Computed values

compound  space group  theory  remark  result
TiCr2P3  Pm, #6  r²SCAN  -  formation energy per atom -0.78 eV atom⁻¹
BaCu2RhF8  C2/m, #12  r²SCAN  elastically unstable  stiffness matrix element C44 12.4 GPa; stiffness matrix element C55 18.0 GPa; stiffness matrix element C66 2.4 GPa; stiffness matrix element C15 -11.8 GPa; stiffness matrix element C25 -9.2 GPa; stiffness matrix element C35 -11.7 GPa
PdZn5  Cmmm  r²SCAN  -  unscreened intraband plasma energy 8.55 eV; minimum unscreened plasma energy over polarizations 8.16 eV; lowest plasmon excitation energy 12.86 eV; plasmonic quality factor −ε1/ε2 at 633 nm 0.84; solar absorptance αs (opaque) 23 %; daylight transmittance of a 10 nm film 23 %
Ca3BiP  P4/mbm  r²SCAN+rVV10  -  me* 0.25 m₀